ZrNi3Zn2 in P-3m1, No. 164 / HSEsol / density of states N(E) averaged over approximately EF ± 0.4 eV: 0.481 states/eV per atom
Sc6Co3As2P in C2, No. 5 / r2SCAN+rVV10 / density of states N(E) averaged over approximately EF ± 0.4 eV: 0.670 states/eV per atom / excess enthalpy over a mechanical mixture of Amm2 Sc2CoAs and Amm2 Sc2CoP: 2.455 meV/atom
Co6AgCu in C2/m, No. 12, iridium-for-cobalt substitution (next to 2 Ag, 8 Co and 2 Cu), 1 out of 24 / r²SCAN / density of states N(E) averaged over approximately EF ± 0.4 eV: 0.829 states/eV per atom / spin polarisation near the Fermi level: -69.16 % / net magnetic moment of the simulation cell (spin only): 43.84 μB / largest on-site spin moment: 1.946 μB
Pt7Al in Fm-3m, No. 225 / GGA-PBEsol / density of states N(E) averaged over approximately EF ± 0.4 eV: 0.974 states/eV per atom
WSnS4 in Pmmn, No. 59 / r2SCAN+rVV10+SOC / density of states N(E) averaged over approximately EF ± 0.4 eV: 0.316 states/eV per atom
CaMg2Ir in Cmcm, No. 63, lead-for-magnesium substitution, 1 out of 16 / optB88-vdW / density of states N(E) averaged over approximately EF ± 0.4 eV: 0.463 states/eV per atom
ScSnO2 in R-3m, neutral Sn interstitial, 28-atom cell / HSE / density of states N(E) averaged over approximately EF ± 0.4 eV: 0.097 states/eV per atom
VCrPd14 in P4/mmm, No. 123 / r²SCAN / density of states N(E) averaged over approximately EF ± 0.4 eV: 1.186 states/eV per atom / spin polarisation near the Fermi level: 29.12 % / largest on-site spin moment: 3.341 μB
Pd3Au7 in C2/m, No. 12 / LDA / density of states N(E) averaged over approximately EF ± 0.4 eV: 0.395 states/eV per atom
ordered ScNiPdZn0.5Cd0.5 in P-4m2, No. 115 / r²SCAN / density of states N(E) averaged over approximately EF ± 0.4 eV: 0.595 states/eV per atom
Cd3SnS4 in P4/mmm, neutral Cd vacancy (site 2 of 2), 32-atom cell / OFR2 / density of states N(E) averaged over approximately EF ± 0.4 eV: 0.182 states/eV per atom
Ti2Nb6GaB7 in Fmm2, No. 42, intermediate pair / GGA-PBEsol / density of states N(E) averaged over approximately EF ± 0.4 eV: 0.311 states/eV per atom / binding energy Eb of the defect pair (negative for attraction): -0.262 eV
Ca3Au2Zn2Sb4 in P-3m1, No. 164, neutral vacancy on the calcium sublattice (12-fold site), 44-site supercell / HSE / density of states N(E) averaged over approximately EF ± 0.4 eV: 0.121 states/eV per atom
Sc2Ir3Rh3B4 in P2/m, No. 10, platinum-for-iridium substitution (site 1 of 2), 1 out of 6 / r2SCAN+rVV10 / density of states N(E) averaged over approximately EF ± 0.4 eV: 0.357 states/eV per atom
YPd5Si in P4/mmm, No. 123 / HISS / density of states N(E) averaged over approximately EF ± 0.4 eV: 0.128 states/eV per atom
Mn3Ni in I4/mmm, No. 139, molybdenum-for-manganese substitution (site 1 of 2), 1 out of 24 / r²SCAN (remark: doubtful) / density of states N(E) averaged over approximately EF ± 0.4 eV: 0.639 states/eV per atom / spin polarisation near the Fermi level: -25.01 % / net magnetic moment of the simulation cell (spin only): 34.04 μB / largest on-site spin moment: 3.711 μB
Y6CoSn2 in P31m, neutral Sn vacancy, 27-atom cell / r²SCAN / density of states N(E) averaged over approximately EF ± 0.4 eV: 1.145 states/eV per atom
Ti6VSb2 in P-62m, No. 189, neutral vacancy on the antimony sublattice, 27-site supercell / HSE / density of states N(E) averaged over approximately EF ± 0.4 eV: 0.733 states/eV per atom
Zr3Te2 in I4/mmm, No. 139, selenium-for-tellurium substitution, 1 out of 10 / HSE06+D3(BJ) / density of states N(E) averaged over approximately EF ± 0.4 eV: 0.409 states/eV per atom
Pt3NiSe8 in R-3m, No. 166 / vdW-DF3-opt2 / density of states N(E) averaged over approximately EF ± 0.4 eV: 0.257 states/eV per atom
ordered In1.5Al0.5NP in Pmm2, No. 25 / HSE / density of states N(E) averaged over approximately EF ± 0.4 eV: 0.056 states/eV per atom
Pd12In3Sn in P4/mmm, No. 123, gallium-for-indium substitution (site 1 of 2), 1 out of 6 / r²SCAN / density of states N(E) averaged over approximately EF ± 0.4 eV: 0.668 states/eV per atom
SbTe5 in P2/m, No. 10 / MS0 / density of states N(E) averaged over approximately EF ± 0.4 eV: 0.425 states/eV per atom
Sc3InO2 in Pmmn / r2SCAN+D3(BJ) / density of states N(E) averaged over approximately EF ± 0.4 eV: 0.338 states/eV per atom
Ti5Ni3 in P4/mmm / HISS / density of states N(E) averaged over approximately EF ± 0.4 eV: 0.570 states/eV per atom
SrPdTe in P-6m2, No. 187, neutral vacancy on the tellurium sublattice (site 2 of 2), 36-site supercell / HSE / density of states N(E) averaged over approximately EF ± 0.4 eV: 0.032 states/eV per atom
L12 CrPt3, palladium-for-chromium substitution, dopant: Pd, 12.5% / r2SCAN+rVV10 / density of states N(E) averaged over approximately EF ± 0.4 eV: 1.126 states/eV per atom / spin polarisation near the Fermi level: 41.04 % / net magnetic moment of the simulation cell (spin only): 20.03 μB / largest on-site spin moment: 3.156 μB
ε-FeSi-type NiSi / rVV10 / density of states N(E) averaged over approximately EF ± 0.4 eV: 0.360 states/eV per atom
Ni5Cu7 in C2/m, No. 12, platinum-for-nickel substitution (next to 10 Cu and 2 Ni), 1 out of 15 / GGA-PBEsol / density of states N(E) averaged over approximately EF ± 0.4 eV: 1.152 states/eV per atom / spin polarisation near the Fermi level: -4.93 % / largest on-site spin moment: 0.074 μB
A15 Cr3Rh in Pm-3n, V substituting for Cr, 1 in 24 / GGA-PBEsol / density of states N(E) averaged over approximately EF ± 0.4 eV: 1.403 states/eV per atom / spin polarisation near the Fermi level: 0.19 %
Ta7Se12 in C2/m, No. 12 / HISS / density of states N(E) averaged over approximately EF ± 0.4 eV: 0.326 states/eV per atom
Ba2Zn4AlSn3 in P-4m2, No. 115, neutral tin on the zinc site (site 1 of 3), 30-site supercell / HSE12 / density of states N(E) averaged over approximately EF ± 0.4 eV: 0.221 states/eV per atom